Task: estimate the PBEsol result for Ge-substituted rutile TiO2 (1 Ge_Ti per 8-f.u. cell) ((110) film at -2% biaxial strain, space group C2/m) (remark: not checked against measurements; for one orientation of the dopants).
Answer: lowest zone-center optical phonon frequency of the 24-atom cell without LO-TO splitting 79 cm⁻¹ and maximum zone-center optical frequency ω_max for the 24-atom cell excluding LO-TO splitting 841 cm⁻¹

Q: What does PBEsol give for perovskite-type SrTiO3 in which yttrium replaces 4 of the strontium atoms and aluminum replaces 4 of the titanium atoms in 8 formula units (one quasi-random cell, stress-free, space group P1) (remark: not checked against measurements)?
A: The lowest zone-center optical phonon frequency of the 40-atom cell without LO-TO splitting is 72 cm⁻¹ and the maximum zone-center optical frequency ω_max for the 40-atom cell excluding LO-TO splitting is 785 cm⁻¹.

Q: What does PBEsol give for anatase TiO2 with 1 Ca for Ti and 2 Ta for Ti in 8 formula units (lowest arrangement found, stress-free, space group P1) (remark: not checked against measurements)?
A: The lowest zone-center optical phonon frequency of the 24-atom cell without LO-TO splitting is 44 cm⁻¹ and the maximum zone-center optical frequency ω_max for the 24-atom cell excluding LO-TO splitting is 914 cm⁻¹.

Task: estimate the PBEsol result for layered perovskite Sr2TiO4 (Ruddlesden-Popper) with 1 La in place of Sr and 1 Al in place of Ti for every 4 formula units (lowest arrangement found, stress-free, space group Pmm2) (remark: not checked against measurements).
Answer: lowest zone-center optical phonon frequency of the 28-atom cell without LO-TO splitting 28 cm⁻¹ and maximum zone-center optical frequency ω_max for the 28-atom cell excluding LO-TO splitting 840 cm⁻¹